Si dangling bond (backed by three C) with N in place of the Si near the interface of SiO2 on the polar faces of 4H-SiC (model 2), 4H-SiC(0001) Si-face/SiO2, interface no. 1, 0.8 Å on the semiconductor side | HISS (remark: one site in one model; not checked against measurements) | passivation reaction energy (negative if exothermic) exchanging atoms with N2 molecules and Si (Fermi level at mid-gap of 4H-SiC): 3.33 eV